First-principles data

clean TiN(100), reaction [C6H13S]* + Ru(tmm)(CO)3 → [C6H13S]Ru(tmm)(CO)2* + CO (Ru(tmm)(CO)3 = tricarbonyl(trimethylenemethane)ruthenium) at a full inhibitor layer of hexanethiol (bound by HexSH → C6H13S* + ½ H2; 5.6 per nm²), less one molecule per cell,, supercell area of 1.78 nm² | r²SCAN+rVV10 (remark: not checked against measurements; a higher saddle may lie on the way; an unconfirmed saddle; its electronic state is in doubt; other bonds change too) | Ea from the adsorbed state 2.97 eV